DFT results

| Compound | Space group | System | Functional | Remark | Near-Fermi-level density of states (DOS, window half-width ≈ 0.4 eV) [states/eV per atom] |
|---|---|---|---|---|---|
| Zr3CN2 | P-6m2, #187 | phosphorus substitutional on nitrogen (PN) (site 1 of 2), on 1 of 12 sublattice sites | DFT (LDA) | doubtful: the average over energy may be far from the value at the Fermi level itself, and can even change the other way | 0.280 |
| Ge5Si2C | Pm, #6 | - | N12 | - | 0.103 |
| Al5RhLa | P4/mmm, #123 | mercury substitutional on aluminum (HgAl) (3-fold site), on 1 of 20 sublattice sites | DFT-PBEsol | - | 0.308 |
| RhRu5 | R32, #155 | neutral ruthenium monovacancy (VRu) (next to 2 Rh and 10 Ru), 24-atom simulation cell | DFT-r2SCAN | - | 0.933 |